DFT results

Compound, System, Functional, Remark, Result
"TiO2(101) (anatase, clean surface)", "surface Ti atom (bonded to 5 O, and to N of the adsorbate; 0.7 Å below the adsorbate-free surface's top heavy atom; one of 2 alike) beside intact adsorbed SiMe2(NMe2)2, surface coverage 0.86 nm⁻²", r2SCAN ΔSCF on r2SCAN+rVV10 geometries, "its lab check passed, but had no case like this; less sure, as electrons probably drifted into a level that the hole pulls down; less sure for a transition metal in a compound", Ti 2p3/2 BE shift from the substrate signal -0.11 eV; final-state relaxation term in BE(Ti 2p3/2) − BE(substrate Ti 2p3/2) 0.01 eV
clean TiN(100) surface, "surface Ti atom (bonded to 5 N, and to Cl of the adsorbate; 0.1 Å above the adsorbate-free surface's top heavy atom) beside the adsorbed product of the step ZrCl4 → ZrCl3* + Cl*, surface coverage 0.86 nm⁻²", r2SCAN ΔSCF on r2SCAN+rVV10 geometries, "its lab check passed, but had no case like this; the product may have lower forms", "Ti 2p3/2 BE shift from the substrate signal 0.55 eV; Ti 2p3/2 XPS shift due to initial-state effects, measured from the substrate's own peak 0.61 eV; final-state relaxation term in BE(Ti 2p3/2) − BE(substrate Ti 2p3/2) -0.06 eV"
hydroxylated (-111) face of monoclinic-phase HfO2 bearing 2.3 terminal and 2.3 bridging OH groups per square nanometer, "Ti atom (bonded to 4 O, and to O of the surface) of intact adsorbed Ti(OMe)4, surface coverage 0.76 nm⁻²", PBEsol ΔSCF on r2SCAN+rVV10 geometries, "not checked against measurements; a bond of the surface opens; less sure, as electrons probably drifted into a level that the hole pulls down; less sure for a transition metal in a compound", core-level Ti 2p3/2 binding-energy shift (relative to Ti bonded to 4 O in gaseous Ti(OMe)4) 0.52 eV